r2SCAN+rVV10 predicts that antipolar orthorhombic (Pbca) Hf0.5Zr0.5O2 with Si on 6.25% of the cation sites (clamped to the polar phase's (111) plane at +3% biaxial strain, in its own lowest orientation, one quasi-random Hf15Zr15Si2O64 cell) has an effective coordination number (ECN) of Si of 4.3, an average bond distance of Si to its bonded neighbors of 1.724 Å, an effective coordination number (ECN) of Hf of 6.6, an average bond distance of Hf to its bonded neighbors of 2.147 Å, an effective coordination number (ECN) of Zr of 6.6 and an average bond distance of Zr to its bonded neighbors of 2.165 Å.

transition-state theory on r2SCAN+rVV10 gives bis(cyclopentadienyl)ruthenium adsorbed on a full inhibitor layer of butylphosphonic acid (bound by BuPO3H2 → PC4H10O3* + ½ H2; 5.7 per nm²), less one molecule per cell, on bare Ru(0001) (1.57 nm² cell) (remark: not checked against measurements; the reference layer relaxed to a lower form; with estimated vibrations) an Arrhenius activation energy for molecular desorption (250 °C) of 0.42 eV, a log10(A_des / s⁻¹) for molecular desorption at 250 °C of 16.3, a log10 of the molecular desorption rate constant in s⁻¹ at 150 °C of 11.3, a log10 of the molecular desorption rate constant in s⁻¹ at 250 °C of 12.3 and a log10 of the molecular desorption rate constant in s⁻¹ at 350 °C of 12.9.

scalar-relativistic r2SCAN gives the Ti + Sn system (two neutral atoms in free space) (lowest electronic state found, relative to the separate atoms) (remark: not checked against measurements) an E_int at R = 0.6 Å of 1037.7 eV, an E_int at R = 0.7 Å of 597.9 eV, an E_int at R = 0.8 Å of 367.3 eV and an E_int at R = 0.9 Å of 237.4 eV.

HISS predicts that a peroxide O-O bond arising from self-trapping of holes (net charge +2) in InGaZnO₄ glass cooled at 3 K ps⁻¹ (on atoms within a few Å of an O site at the top of the valence band, originally bonded to Ga at 1.82 Å, Zn at 1.89 Å, Zn at 1.90 Å) (remark: a learned potential made the glass; not checked against measurements, and a related check on crystals missed; one site in one model) has a (2+/0) level's depth below the conduction band minimum of 2.11 eV and a (2+/0) level relative to the valence band maximum of 1.55 eV.

r2SCAN+rVV10 gives an N atom (in C6H20GeHfN3O3; bonded to 2 C and Hf; one of 3 alike) of the adsorbed product of the step Ge-O-H* + Hf(NMe2)4 → Ge-O-Hf(NMe2)3* + HNMe2 (earlier: GeCl4 binds at O-H and loses Cl as HCl, then H2O replaces the grafted group's Cl with OH, releasing HCl (three times)) on (101)-oriented α-cristobalite SiO₂ with a single-silanol surface concentration of 4.9 × 10¹⁴ cm⁻² (coverage 0.61 per nm²) (remark: the product may have lower forms) a bond length d(N-C) of 1.45 Å, a bond length d(N-Hf) of 2.04 Å and a z coordinate relative to the highest non-hydrogen atom of the slab without adsorbate of 2.7 Å.

r2SCAN+rVV10//rev-vdW-DF2 predicts that scission of chemisorbed Co(NO) into adsorbed Co and adsorbed NO on Si-terminated CoSi₂(111) (remark: this method puts whole depositions too far uphill) has a surface reaction energy ΔE, each adsorbate in its own cell of 0.88 eV.

HISS gives one N atom replacing one O atom in amorphous In-Ga-Zn oxide (In:Ga:Zn atomic ratio 2:1:3) (mean over sites, Fermi level at the conduction band minimum, against ½N2 and ½O2) (remark: a learned potential made the glass; not checked against measurements, and a related check on crystals missed; a single hole may be bound too weakly) a ΔE_f (charge 0) of 4.82 eV.

BEEF-vdW on rescaled rev-vdW-DF2 geometries gives substitutional Ni at the Ir site 0.8 Å below the Si-terminated IrSi(011) surface (axes b < a < c) (remark: the same calculation in rev-vdW-DF2 missed its lab check on pure metals) a substitutional formation energy referenced to ferromagnetic solid Ni and to solid Ir of 0.04 eV and an impurity segregation energy, E(this site) − E(same site type 3.5 Å deep) of -0.05 eV.